First-principles data

| formula | system | method | remark | initial-state Zn 1s core-level binding energy shift relative to the Zn average in the defect-free film [eV] | change in the atom's initial-state Zn 1s binding energy on introducing the defect [eV] |
|---|---|---|---|---|---|
| amorphous InGaZnO4 of low density (4.75 g/cm³) | Zn atom (bonded to 3 O; 2.56 Å from the defect) at an O vacancy (charge +2; the missing O was bonded to 2 In and 1 Zn; nearest metals In at 2.5 Å, Zn at 2.6 Å, In at 2.7 Å, Ga at 3.3 Å and Ga at 3.6 Å) | r²SCAN | not checked against measurements; a learned potential made the glass; the structure isn't a minimum in HSE06; includes a lasting rearrangement of the glass; without the cell's charged background, about 0.2 eV higher per unit of positive charge; with the core hole its sign may differ | 0.91 | 0.38 |